Compound	Symmetry	Case	Method	Remark	Ionization potential [eV]	measured
SnGeSb2Te5	Cm	(010) surface plane, t_film = 6.2 Å	r2SCAN meta-GGA	-	4.62	-
titanium dioxide (TiO2)	Pnma	(010) surface plane, t_film = 5.5 Å	RPBE+U	-	7.68	TiO2 (anatase, I41/amd): ionisation energy = 7.3 eV (valence band maximum relative to vacuum)
Ca2PbO4	Pbam	(010) surface, 14.6 Å film	r2SCAN meta-GGA	-	5.19	-
hexagonal lutetium oxide	-	(10-11) surface plane, t_film = 10.9 Å	DFT (PBE)	-	2.10	-
Cd2SSe	R3m	(11-20) surface plane, t_film = 4.2 Å	HSE06@PBE	-	6.42	-
vacancy-ordered double perovskite cesium hexabromoplatinate	-	(110) surface plane, t_film = 15.0 Å	r2SCAN meta-GGA	-	6.65	-
wurtzite zinc sulfide	P63mc	(11-20) surface plane, t_film = 7.7 Å	PBE+D3(BJ)	-	6.28	ZnS (phase not stated): ionisation energy = 7.5 eV
SnGe3	P3m1	(11-20) surface plane, 6.2-Å-thick slab passivated with hydrogen	DFT (PBEsol)	-	4.94	-
silicon phosphide (SiP)	-	arsenic-on-phosphorus substitution (As_P) (site 3 of 3) in a sheet, site fraction 1/18	SCAN	doubtful	6.06	-
Al3Ga2As4Sb	R3m	(11-20) surface plane, t_film = 8.2 Å	r2SCAN meta-GGA	-	5.30	-
ZnMgSe2	P3m1	(11-20) surface plane, t_film = 6.2 Å	DFT (PBE)	-	5.96	-
Mg2AsI	R3m	(11-20) surface plane, t_film = 4.4 Å	DFT (PBEsol)	-	5.28	-
magnesium titanate (MgTiO3)	-	arsenic-on-oxygen substitution (As_O) in a sheet, site fraction 1/18	r2SCAN meta-GGA	doubtful	4.42	-
Mo3SeS5	Cm	sheet, 1 layer	PBE+D3(BJ)	doubtful	5.64	-
chalcopyrite AgInS2	I-42d	(110) surface, 8.4 Å film	DFT (PBE)	-	5.84	-
AlInSb2	P3m1	(11-20) surface plane, t_film = 6.7 Å	optB88-vdW	-	5.03	-